DFT results

Crystal, Case, Method, Remark, Result
amorphous SiO2 film surface with an areal OH density of 4.1/nm², "(cyclopentadienyl)trimethoxohafnium adsorbed on a full inhibitor layer of (dimethylamino)trimethylsilane (bound by SiMe3(NMe2) + H* → SiC3H9* + C2H7N; 2.8 per nm²), simulation cell cross-section 1.45 nm²", transition-state theory on optB88-vdW//r2SCAN+rVV10, not checked against measurements; one patch of a glass that a learned potential made; the slab has a lower form; with estimated vibrations, "activation energy for molecular desorption from the Arrhenius equation at 250 °C 0.86 eV; 150 °C rate constant for desorption as the intact molecule, as log10(k/s⁻¹) 8.1; 250 °C rate constant for desorption as the intact molecule, as log10(k/s⁻¹) 10.1; 350 °C rate constant for desorption as the intact molecule, as log10(k/s⁻¹) 11.4"
amorphous Si3N4 with 4.3×10¹⁴ cm⁻² NH2 and 4.3×10¹⁴ cm⁻² NH, "diethyl disulfide adsorbed, simulation cell cross-section 1.16 nm²", transition-state theory on ωB97M-V//r2SCAN+rVV10, not checked against measurements; one patch of a glass that a learned potential made; the slab has a lower form, "activation energy for molecular desorption from the Arrhenius equation at 250 °C 0.68 eV; 150 °C rate constant for desorption as the intact molecule, as log10(k/s⁻¹) 8.8; 250 °C rate constant for desorption as the intact molecule, as log10(k/s⁻¹) 10.4; 350 °C rate constant for desorption as the intact molecule, as log10(k/s⁻¹) 11.5; 450 °C rate constant for desorption as the intact molecule, as log10(k/s⁻¹) 12.2"